With optB88-vdW//rev-vdW-DF2, we obtain for the reaction Rh(CH3C(O)CC(CH3)O)(acac)2* → Rh(acac)2* + CH3C(O)CC(CH3)O* on Al/Rh-terminated RhAl(110) (acac: acetylacetonate) (remark: the same calculation in rev-vdW-DF2 missed its lab check; the surface itself rearranges; close to its periodic image, so may depend on the cell's size; the barrier may be too low, as DFT didn't follow the whole path; the barrier may be far too high, as the path may not begin at the reactant's lowest pose; the saddle is mainly another motion than the bond's breaking) a transition-state energy relative to the adsorbed reactant of 1.12 eV.

With RPBE//rev-vdW-DF2, we obtain for the reaction CH3OH* → CH3* + OH* on N/Ti-terminated TiN(100) a transition-state energy relative to the adsorbed reactant of 1.15 eV and an Ea,app (from the gas-phase reactant) of 1.01 eV.

Calculations on CH2C(O)CHCC* dissociation into CCCHCO* and CH2* on Ru(10-11) with rev-vdW-DF2 (remark: this method missed its lab check) yield a transition-state energy relative to the adsorbed reactant of 0.98 eV.

Calculations on the bond scission of adsorbed CH2CH2I that gives CH2ICH* and H* on tungsten (110) with RPBE//rev-vdW-DF2 (remark: the path may rise further; only an estimate, as no saddle converged) yield a transition-state energy relative to the adsorbed reactant of 0.07 eV.

With optB88-vdW//rev-vdW-DF2, we obtain for the reaction Ir(Cp)* → Ir(cyclo[CCHCHCHCH])* + H* on Al/Ir-terminated IrAl(110) (remark: the same calculation in rev-vdW-DF2 missed its lab check) a transition-state energy relative to the adsorbed reactant of 1.28 eV.

With rev-vdW-DF2, we obtain for the reaction Co(tmeda)* → Co* + tmeda* on Si-terminated CoSi2(111) (tmeda: tetramethylethylenediamine) (remark: this method missed its lab check) a transition-state energy relative to the adsorbed reactant of 0.61 eV.

With RPBE//rev-vdW-DF2, we obtain for AlBr2Cl_ad → AlBrCl_ad + Br_ad on Al-terminated γ-TiAl (110) a transition-state energy relative to the adsorbed reactant of 0.12 eV and an Ea,app (from the gas-phase reactant) of -1.12 eV.

Calculations on bromine transfer from adsorbed SiBrCl2 to the Si-terminated TiSi(210) surface (b < c < a setting) to form adsorbed SiCl2 with rev-vdW-DF2 (remark: this method missed its lab check) yield a transition-state energy relative to the adsorbed reactant of 0.07 eV.

Calculations on C2H2(a) → 2 CH(a) over Mo(111) with optB88-vdW//rev-vdW-DF2 (remark: the same calculation in rev-vdW-DF2 missed its lab check; the saddle has no imaginary mode on a rigid slab) yield a transition-state energy relative to the adsorbed reactant of 0.89 eV and an Ea,app (from the gas-phase reactant) of -2.34 eV.

Calculations on the reaction CH2CHC(O)CHCCHC* → CH2CHCO* + CHCCHC* on Rh(111) with r²SCAN+rVV10//rev-vdW-DF2 (remark: the same calculation in rev-vdW-DF2 missed its lab check; the slab's lower magnetic state isn't used) yield a transition-state energy relative to the adsorbed reactant of 1.17 eV.

Calculations on *MoOI3 → *MoOI2 + *I on t-MoSi2(112) (tetragonal phase, Si-terminated) with RPBE//rev-vdW-DF2 (remark: the saddle has no imaginary mode on a rigid slab; the barrier may be too low, as DFT didn't follow the whole path) yield a transition-state energy relative to the adsorbed reactant of 0.24 eV.

Calculations on the reaction CH3I* → CH3* + I* on Si-terminated Mo3Si(110) with rev-vdW-DF2 (remark: this method missed its lab check) yield a transition-state energy relative to the adsorbed reactant of 0.74 eV and an Ea,app (from the gas-phase reactant) of -0.04 eV.

With optB88-vdW//rev-vdW-DF2, we obtain for the fragmentation of surface-bound MoO(H2O)(NH2) into surface-bound MoO(NH2) and H2O on the (001) face of beta-Mo2N terminated by molybdenum and nitrogen (remark: the same calculation in rev-vdW-DF2 missed its lab check; the saddle is mainly another motion than the bond's breaking) a transition-state energy relative to the adsorbed reactant of 0.34 eV.

With RPBE//rev-vdW-DF2, we obtain for the reaction CHCHCH* → C2H2* + CH* on Si-terminated NiSi2(111) a transition-state energy relative to the adsorbed reactant of 2.52 eV.

With r²SCAN+rVV10//rev-vdW-DF2, we obtain for bond scission in CH3C* to give CH3* and C* on the RhSi(011) slab terminated by Si atoms (structure type MnP, bulk cell with b < a < c) (remark: the same calculation in rev-vdW-DF2 missed its lab check) a transition-state energy relative to the adsorbed reactant of 1.85 eV.

Calculations on the bond scission of adsorbed CH2NH that gives CH2N* and H* on cobalt (0001) with optB88-vdW//rev-vdW-DF2 (remark: the same calculation in rev-vdW-DF2 missed its lab check) yield a transition-state energy relative to the adsorbed reactant of 0.72 eV and an Ea,app (from the gas-phase reactant) of -0.69 eV.

With RPBE//rev-vdW-DF2, we obtain for *AlClF → *AlF + *Cl on the Al/Co-terminated CoAl(110) facet a transition-state energy relative to the adsorbed reactant of 0.24 eV.

With RPBE//rev-vdW-DF2, we obtain for the reaction SiF2CH3* → SiFCH3* + F* on Ni/Si-terminated NiSi(111) a transition-state energy relative to the adsorbed reactant of 0.84 eV.

With RPBE//rev-vdW-DF2, we obtain for the reaction COOH* → CO* + OH* on N-terminated ε-TaN(10-11) a transition-state energy relative to the adsorbed reactant of 0.74 eV.

Calculations on breakdown of CHNH2 already adsorbed on Al-terminated θ-CuAl2(001) into co-products NH2* and CH* with r²SCAN+rVV10//rev-vdW-DF2 (remark: the same calculation in rev-vdW-DF2 missed its lab check) yield a transition-state energy relative to the adsorbed reactant of 1.21 eV.

Calculations on the reaction Pt(cyclo[CH2CH2CHCHCH2CHCHCH])(CH3)2* → Pt(CH3)2* + cyclo[CH2CH2CHCHCH2CHCHCH]* on Si-terminated PtSi(011) (axes b < a < c) with RPBE//rev-vdW-DF2 (remark: the saddle is mainly another motion than the bond's breaking) yield a transition-state energy relative to the adsorbed reactant of 0.98 eV.

Calculations on Al(CH3)2BrCl_ads → Al(CH3)2Cl_ads + Br_ads on aluminum-terminated Al3Ta(110) with RPBE//rev-vdW-DF2 yield a transition-state energy relative to the adsorbed reactant of 0.60 eV.

With rev-vdW-DF2, we obtain for CHCHCH(ads) → CHCHC(ads) + H(ads) on Ni-terminated δ-Ni2Si(100) (axes b < a < c) (remark: this method missed its lab check) a transition-state energy relative to the adsorbed reactant of 0.65 eV.

With optB88-vdW//rev-vdW-DF2, we obtain for Al(C2H5)F2(a) → AlF2(a) + C2H5(a), NiAl(110), Al/Ni termination (remark: the same calculation in rev-vdW-DF2 missed its lab check) a transition-state energy relative to the adsorbed reactant of 0.84 eV and an Ea,app (from the gas-phase reactant) of -1.06 eV.